r2SCAN+rVV10 run on organosilicate glass (SiCOH) with one methyl group to each Si (modelled as Si22C22O33H66), reaction Si-CH3 + HCl → Si-Cl + CH4 of one molecule with one Si-CH3 bond, at one 1.84 Å bond picked as typical, with the attacked Si bonded to 3 O and 1 C, and the leaving C to 3 H and 1 Si at angles of 111°, 111° and 111° to the bond, before the molecule comes (remark: the glass is a bond-switching model) finished: Bader charge of the attacked Si = 3.15 e, Bader charge of the leaving C = -0.72 e
r2SCAN+rVV10 run on hydrogenated amorphous silicon nitride (SiN:H) with 20% H (modelled as Si44N62H26), reaction Si-H + H2O → Si-OH + H2 of one molecule with one Si-H bond, at one 1.49 Å bond picked for a low transition state, with the attacked Si bonded to 1 H and 3 N, and the leaving H to 1 Si, with the molecule beside it, before it reacts (remark: the glass is a bond-switching model) finished: Bader charge of the attacked Si = 2.99 e, Bader charge of the leaving H = -0.68 e, Bader charge of the molecule's O = -1.30 e, Bader charge of the transferred H = 0.61 e
r2SCAN+rVV10 run on a-SiOC (9 at.% C, H-free, Si₄₂C₁₀O₆₄ supercell), reaction Si-C + H2O → Si-OH + H-C of one molecule with one Si-C bond, at one 1.89 Å bond picked as typical, with the attacked Si bonded to 2 O and 2 C, and the leaving C to 4 Si at angles of 84°, 103° and 112° to the bond, at the transition state (remark: the glass is a bond-switching model) finished: Bader charge of the attacked Si = 3.04 e, Bader charge of the leaving C = -2.48 e, Bader charge of the molecule's O = -1.43 e, Bader charge of the transferred H = 0.43 e
r2SCAN+rVV10 run on hydrogenated amorphous silicon, with 10% H (modelled as H12Si108), reaction Si-H + H2O → Si-OH + H2 of one molecule with one Si-H bond, at one 1.5 Å bond picked for a low transition state, with the attacked Si bonded to H at 1.50, Si at 2.32, Si at 2.37 and Si at 2.38 Å, and the leaving H to 1 Si, before the molecule comes (remark: a learned potential made the glass) finished: Bader charge of the attacked Si = 0.62 e, Bader charge of the leaving H = -0.62 e
r2SCAN+rVV10 run on PSG with a 1:8 P:Si atomic ratio (modeled as Si₃₂P₄O₇₄), reaction Si-O + HF → Si-F + H-O of one molecule with one Si-O bond, at one 1.61 Å bond picked as typical, with the attacked Si bonded to 4 O, and the leaving O to 2 Si at an angle of 162° to the bond, at the transition state (remark: the glass is a bond-switching model; a higher saddle may lie on the way) finished: Bader charge of the attacked Si = 3.28 e, Bader charge of the leaving O = -1.54 e, Bader charge of the molecule's F = -0.84 e, Bader charge of the transferred H = 0.69 e
r2SCAN+rVV10 run on methyl-terminated OSG (SiCOH) with Me/Si ≈ 0.33 (Si₃₀C₁₀O₅₅H₃₀ cell), reaction Si-CH3 + H2 → Si-H + CH4 of one molecule with one Si-CH3 bond, at one 1.84 Å bond picked for a low transition state, with the attacked Si bonded to 3 O and 1 C, and the leaving C to 3 H and 1 Si at angles of 109°, 110° and 115° to the bond, at the transition state (remark: the glass is a bond-switching model; other bonds change too) finished: Bader charge of the attacked Si = 3.19 e, Bader charge of the leaving C = -0.54 e, Bader charge of the molecule's attacking H = -0.51 e, Bader charge of the transferred H = 0.12 e
r2SCAN+rVV10 run on amorphous SiOCN containing 11 atomic percent hydrogen (modeled as Si₄₀O₄₀N₁₈C₁₀H₁₄), reaction Si-C + H2 → Si-H + H-C of one molecule with one Si-C bond, at one 1.99 Å bond picked for a low transition state, with the attacked Si bonded to 2 O, 1 N and 1 C, and the leaving C to 4 Si at angles of 101°, 109° and 119° to the bond, at the transition state (remark: the glass is a bond-switching model; other bonds change too) finished: Bader charge of the attacked Si = 3.12 e, Bader charge of the leaving C = -2.58 e, Bader charge of the molecule's attacking H = -0.13 e, Bader charge of the transferred H = -0.04 e
r2SCAN+rVV10 run on porous organosilicate glass (SiCOH) with two methyl groups to three Si (modelled as Si27C18O45H54), reaction Si-O + HF → Si-F + H-O of one molecule with one Si-O bond, at one 1.63 Å bond picked for a low product, with the attacked Si bonded to 3 O and 1 C, and the leaving O to 2 Si at an angle of 138° to the bond, in the product (remark: the glass is a bond-switching model) finished: Bader charge of the attacked Si = 3.15 e, Bader charge of the leaving O = -1.46 e, Bader charge of the molecule's F = -0.85 e, Bader charge of the transferred H = 0.66 e
r2SCAN+rVV10 run on a-Hf₂Si₂O₅N₂, reaction Si-O + H2O → Si-OH + H-O of one molecule with one Si-O bond, at one 1.59 Å bond picked as typical, with the attacked Si bonded to 4 O, and the leaving O to 1 Si and 1 Hf at an angle of 129° to the bond, with the molecule beside it, before it reacts (remark: a learned potential made the glass; other bonds change too) finished: Bader charge of the attacked Si = 3.23 e, Bader charge of the leaving O = -1.49 e, Bader charge of the molecule's O = -1.31 e, Bader charge of the transferred H = 0.63 e
r2SCAN+rVV10 run on amorphous hydrogenated silicon carbonitride (a-SiCN:H) containing 39 at.% hydrogen (Si₃₆N₂₂C₂₈H₅₄ model), reaction Si-N + H2S → Si-SH + H-N of one molecule with one Si-N bond, at one 1.71 Å bond picked for a low transition state, with the attacked Si bonded to 4 N, and the leaving N to 1 H and 2 Si at angles of 112° and 127° to the bond, with the molecule beside it, before it reacts (remark: the glass is a bond-switching model) finished: Bader charge of the attacked Si = 3.08 e, Bader charge of the leaving N = -1.99 e, Bader charge of the molecule's S = 0.06 e, Bader charge of the transferred H = 0.00 e
r2SCAN+rVV10 run on hydrogenated a-SiC containing 42 atom % H (Si₄₀C₄₄H₆₀ supercell), reaction Si-Si + H2 → Si-H + H-Si of one molecule with one Si-Si bond, at one 2.49 Å bond picked for a low product, with the attacked Si bonded to 3 C and 1 Si, and the leaving Si to 1 H, 2 C and 1 Si at angles of 96°, 107° and 119° to the bond, in the product (remark: the glass is a bond-switching model) finished: Bader charge of the attacked Si = 2.68 e, Bader charge of the leaving Si = 2.72 e, Bader charge of the molecule's attacking H = -0.68 e, Bader charge of the transferred H = -0.67 e
r2SCAN+rVV10 run on Si₃₂C₁₆O₄₈H₃₂ model of organosilicate glass (SiCOH) in which one bridge in four is CH₂, reaction Si-O + HBr → Si-Br + H-O of one molecule with one Si-O bond, at one 1.63 Å bond picked for a low transition state, with the attacked Si bonded to 3 O and 1 C, and the leaving O to 2 Si at an angle of 130° to the bond, in the product (remark: the glass is a bond-switching model; the attacked bond doesn't fully break) finished: Bader charge of the attacked Si = 3.02 e, Bader charge of the leaving O = -1.54 e, Bader charge of the molecule's Br = -0.68 e, Bader charge of the transferred H = 0.68 e
r2SCAN+rVV10 run on amorphous Si₅₂N₅₆H₁₆ (a model of Si-rich SiN:H at 13 at.% H concentration), reaction Si-H + H2O → Si-OH + H2 of one molecule with one Si-H bond, at one 1.49 Å bond picked for a low transition state and for a low product, with the attacked Si bonded to 2 H and 2 N, and the leaving H to 1 Si, at the transition state (remark: the glass is a bond-switching model) finished: Bader charge of the attacked Si = 2.99 e, Bader charge of the leaving H = -0.56 e, Bader charge of the molecule's O = -1.46 e, Bader charge of the transferred H = 0.56 e
r2SCAN+rVV10 run on amorphous Si₃₆O₇₅H₆ cell representing SiO₂ with one OH per six silicon atoms, reaction Si-O + HCl → Si-Cl + H-O of one molecule with one Si-O bond, at one 1.61 Å bond picked for a low transition state, with the attacked Si bonded to 4 O, and the leaving O to 2 Si at an angle of 140° to the bond, before the molecule comes (remark: the glass is a bond-switching model) finished: Bader charge of the attacked Si = 3.26 e, Bader charge of the leaving O = -1.62 e
r2SCAN+rVV10 run on Si₄₄O₆₆ model of amorphous SiOₓ with x = 1.5, reaction Si-Si + NH3 → Si-NH2 + H-Si of one molecule with one Si-Si bond, at one 2.34 Å bond picked as typical, with the attacked Si bonded to 2 O and 2 Si, and the leaving Si to 4 Si at angles of 96°, 97° and 104° to the bond, at the transition state (remark: the glass is a bond-switching model; the highest of 2 saddles) finished: Bader charge of the attacked Si = 2.37 e, Bader charge of the leaving Si = 0.16 e, Bader charge of the molecule's N = -1.44 e, Bader charge of the transferred H = 0.46 e
r2SCAN+rVV10 run on amorphous Si2N2O, reaction Si-O + HF → Si-F + H-O of one molecule with one Si-O bond, at one 1.64 Å bond picked as typical, with the attacked Si bonded to 1 O and 3 N, and the leaving O to 2 Si at an angle of 114° to the bond, at the transition state (remark: a learned potential made the glass; the attacked bond doesn't fully break) finished: Bader charge of the attacked Si = 3.14 e, Bader charge of the leaving O = -1.56 e, Bader charge of the molecule's F = -0.82 e, Bader charge of the transferred H = 0.69 e
r2SCAN+rVV10 run on amorphous SiO2, reaction Si-O + CH3OH → Si-OCH3 + H-O of one molecule with one Si-O bond, at one 1.63 Å bond picked for a low transition state, with the attacked Si bonded to 4 O, and the leaving O to 2 Si at an angle of 125° to the bond, at the transition state (remark: a learned potential made the glass) finished: Bader charge of the attacked Si = 3.26 e, Bader charge of the leaving O = -1.55 e, Bader charge of the molecule's O = -1.34 e, Bader charge of the transferred H = 0.66 e
r2SCAN+rVV10 run on FSG (SiOF) with 7 at.% F (modeled as Si₃₆F₈O₆₈), reaction Si-F + NH3 → Si-NH2 + HF of one molecule with one Si-F bond, at one 1.58 Å bond picked as typical, with the attacked Si bonded to F at 1.58, O at 1.61, O at 1.61 and O at 1.61 Å, and the leaving F to 1 Si, at the transition state (remark: the glass is a bond-switching model) finished: Bader charge of the attacked Si = 3.23 e, Bader charge of the leaving F = -0.81 e, Bader charge of the molecule's N = -1.52 e, Bader charge of the transferred H = 0.60 e
r2SCAN+rVV10 run on hydrogenated amorphous silicon carbonitride (SiCN:H) with 21% H (modelled as Si46N32C26H28), reaction Si-H + HF → Si-F + H2 of one molecule with one Si-H bond, at one 1.49 Å bond picked as typical, with the attacked Si bonded to H at 1.49, N at 1.80, C at 1.88 and C at 1.96 Å, and the leaving H to 1 Si, at the transition state (remark: the glass is a bond-switching model) finished: Bader charge of the attacked Si = 2.80 e, Bader charge of the leaving H = -0.45 e, Bader charge of the molecule's F = -0.78 e, Bader charge of the transferred H = 0.39 e